Calculated properties

type-II clathrate germanium (Fd-3m), substitutional As atom, Wyckoff position 8a at (0.12, 0.12, 0.12), chemical potentials most favourable to the defect / r²SCAN with HSE06 band edges (remark: further charges may be stable) / formation energy (charge +1, Fermi level at VBM): -0.89 eV / formation energy (charge 0, Fermi level at VBM): 0.51 eV
SrTiN2 (P4/nmm), Sr interstitial, at the chemical potential limit most favorable to the defect / r²SCAN with HSE06 band edges (remark: further charges may be stable) / formation energy (charge +2, Fermi level at VBM): 0.02 eV
pyrochlore-type lanthanum zirconium oxide, Co substituting for Zr, at the chemical potential limit most favorable to the defect / r²SCAN with HSE06 band edges (remark: further charges may be stable) / formation energy (charge +3, Fermi level at VBM): -1.67 eV / formation energy (charge +2, Fermi level at VBM): -0.79 eV / formation energy (charge +1, Fermi level at VBM): 0.18 eV
Bi6HfO8(PO4)2 (C2), Al substituting for Hf, at the chemical potential limit most favorable to the defect / r²SCAN with HSE06 band edges / formation energy (charge 0, Fermi level at VBM): 1.09 eV / formation energy (charge -1, Fermi level at VBM): 1.83 eV
beta-magnesium molybdate (C2/m), Mg interstitial, at the chemical potential limit most favorable to the defect / r²SCAN with HSE06 band edges (remark: further charges may be stable) / formation energy (charge 0, Fermi level at VBM): 2.97 eV
corundum-type Mg4Nb2O9, Ti substituting for Nb, at the chemical potential limit most favorable to the defect / r²SCAN with HSE06 band edges / formation energy (charge 0, Fermi level at VBM): 2.02 eV / formation energy (charge -1, Fermi level at VBM): 3.14 eV
K2NiF4-type Ba2ZrO4, Ba interstitial, at the chemical potential limit most favorable to the defect / r²SCAN with HSE06 band edges (remark: further charges may be stable) / formation energy (charge +2, Fermi level at VBM): -3.42 eV
Na3SbO3 (I-43m), F substituting for O, at the chemical potential limit most favorable to the defect / r²SCAN with HSE06 band edges / formation energy (charge +1, Fermi level at VBM): -0.58 eV
LaSb3O9 (Cmcm), La vacancy, in the growth that favours it most / r²SCAN with HSE06 band edges / formation energy (charge +3, Fermi level at VBM): 5.08 eV
ZrSnF6 (P2/c), Sn-on-Zr antisite defect, at the chemical potential limit most favorable to the defect / r²SCAN+rVV10 with HSE06 band edges (remark: further charges may be stable) / formation energy (charge 0, Fermi level at VBM): 0.53 eV
Li2MgBr4 (Cmmm), Mn substituting for Mg, at the chemical potential limit most favorable to the defect / r²SCAN with HSE06 band edges / formation energy (charge +1, Fermi level at VBM): -1.11 eV / formation energy (charge 0, Fermi level at VBM): 0.01 eV
silver pyrotungstate (P-1), Nb substituting for W, 2i site at (0.23, 0.79, 0.05), in equilibrium with the host's decomposition products / r²SCAN with HSE06 band edges (remark: further charges may be stable) / formation energy (charge +1, Fermi level at VBM): 1.92 eV / formation energy (charge 0, Fermi level at VBM): 1.20 eV / formation energy (charge -1, Fermi level at VBM): 1.78 eV